First-principles data

Crystal	Space group	Method	Remark	Energy of mixing from HfN and ScN in the Fm-3m structure [meV/atom]
Hf3ScN4	Pm-3m	SCAN	doubtful: it includes the strain energy of another functional's geometry	-48.29